0.25 ML O(hcp)/Ru(0001) in the (2×2) phase, reaction Hf(NMe2)4 → Hf(NMe2)3* + NMe2* (dissociative adsorption), 1.01 nm² cell
functional: r²SCAN+rVV10
remark: crowded by its periodic images
zero-point energy correction to the activation energy from the adsorbed state: -0.03 eV
ΔE_ZPE of the TS with respect to the separated reactants: -0.01 eV

second intermediate in the aqueous cleavage of the Si-O bond of Si(OSiH3)2(OH)-OSiH3 (a cluster model of SiO2) by acid hydrolysis with H3O⁺, 3 further explicit waters, etchant at 1 mol/L, associative path; at this point: adduct
functional: ωB97M-V/SMD//B3LYP-D4
remark: a structure keeps a stray imaginary mode
Si-O Wiberg bond order (bond to the leaving group): 0.36
q_IAO(central Si): 1.89 e
partial charge on the leaving oxygen from intrinsic atomic orbital analysis: -0.84 e

Lu5Pt3 (space group P63/mcm), r2SCAN structure
functional: r²SCAN+SOC
areal ballistic conductance for transport normal to the (0001) plane: 0.421 ×10¹⁵ S/m²
areal ballistic conductance for transport normal to the (10-10) plane: 0.291 ×10¹⁵ S/m²
areal ballistic conductance for transport normal to the (11-20) plane: 0.294 ×10¹⁵ S/m²
areal ballistic conductance for transport normal to the (10-11) plane: 0.374 ×10¹⁵ S/m²

self-trapped holes (a peroxide at charge +2) in amorphous In-Ga-Zn oxide (In:Ga:Zn = 10:1:1), on atoms within a few Å of an O site at the top of the valence band, originally bonded to In at 2.04 Å, In at 2.06 Å, In at 2.11 Å
functional: DFT-HSE06
remark: a learned potential made the glass; not checked against measurements, and a related check on crystals missed; a single hole may be bound too weakly; one site in one model
trap depth Ec − Et (2+/+): 0.60 eV
trap depth Ec − Et (+/0): 1.51 eV
trap level Et − Ev (2+/+): 1.43 eV
trap level Et − Ev (+/0): 0.53 eV

a free-standing (111) film of 5 cation layers cut from polar orthorhombic (Pca21) Hf0.5Zr0.5O2, polar axis c, Hf and Zr in alternate planes, in-plane lattice relaxed, with areas as cut, with 1 × (OH⁻ added on the positive face and H⁺ added on the negative face) per 45 Å² cell
functional: one-shot HSE06 on r²SCAN+rVV10 orbitals and geometries
remark: not checked against measurements; sensitive to the arrangement of H
change in ionization potential relative to the bare film (from the bulk VBM, averaged over both surfaces): -0.76 eV

iridium interstitial in hydrogenated SiCN glass, 39 at.% hydrogen, charge +1, Fermi level at mid-gap, mean over cells' lowest sites
functional: DD-PBE0 on r²SCAN geometries
remark: not checked against measurements; the glass is a bond-switching model; the glass settled further in some cells
insertion energy relative to an isolated Ir atom: -4.43 eV

amorphous phase of Si4O5N2, one H2O molecule, at one cell's bottleneck, in a ring of 6 Si, 3 N and 3 O atoms, centred 1.77 Å from the nearest atom of the undisturbed glass, closest contact H to N 1.87 Å, at the transition state
functional: r²SCAN+rVV10
remark: a learned potential made the glass; for the intact gas, which may also react with the glass
ω_harm of the guest (highest mode, fixed host): 3730 1/cm
harmonic wavenumber ν̃ of the 2nd highest guest mode in a rigid glass matrix: 3640 1/cm
3rd highest harmonic frequency of the guest (host atoms fixed): 1610 1/cm
4th highest harmonic vibrational wavenumber of the guest in the rigid glass: 650 1/cm
5th highest harmonic vibrational wavenumber of the guest in the rigid glass: 610 1/cm
6th highest harmonic vibrational wavenumber of the guest in the rigid glass: 450 1/cm

isolated Mo adatom on one Cu layer pseudomorphic with Co(0001)
functional: RPBE
remark: the added element's arrangement is assumed
adatom–Cu bond length (shortest) at the lowest-barrier diffusion transition state: 2.58 angstrom
height above the topmost atom of the clean surface at the saddle point of the lowest-barrier hop: 2.13 angstrom
q_Bader at the saddle point of the easiest hop: 0.39 e
magnitude of the adatom's Hirshfeld magnetic moment (spin only) at the easiest hop's transition state: 4.07 Bohr magnetons

gaseous ZrF3, name: zirconium trifluoride
functional: ωB97M-V//ωB97X-D3(BJ)
change in cation energy upon geometry optimization from the neutral structure: -0.30 eV
ΔE_relax (anion, neutral geometry → anion geometry): -0.04 eV

amorphous InGaZnO4 with a low mass density of 5.24 g cm⁻³, Ga atom (bonded to 4 O at 1.82 to 1.89 Å), defect-free, quenched sample 8
functional: DFT-r2SCAN
remark: such values missed their lab check; a learned potential made the glass
⁷¹Ga NMR quadrupolar coupling parameter C_Q: 11.2 MHz
quadrupole asymmetry parameter η: 0.87

α-Al2O3 (space group R-3c), Fe on Al's site, in its lowest form at each charge
functional: DFT-HSE06
remark: not checked against measurements
trap level Et − Ev (+/0): 1.16 eV
d(ET − EV)/dp, +1/0 level: 23 meV/GPa
pressure coefficient of the energy separation from the (+1/0) level up to the CBM: 28 meV/GPa

Cu(111) (clean surface), reaction C6H9* + H2 → hexyne + H* at a full inhibitor layer of 3-hexyne (bound by hexyne → C6H9* + ½ H2; 2.7 per nm²), 1.48 nm² cell, gas at 10 Pa
functional: transition-state theory on rev-vdW-DF2//r²SCAN+rVV10
remark: r2SCAN+rVV10 missed its lab check on layers' densities and losses; a higher saddle may lie on the way
activation energy for reaction out of the adsorbed state from the Arrhenius equation at 250 °C: 0.68 eV
base-10 logarithm of the unimolecular rate constant from the adsorbed state in s⁻¹ at 250 °C: 5.1
log10(k_rev/s⁻¹) at 250 °C: -0.8
log10 of the reaction probability per surface collision at 250 °C: -8.7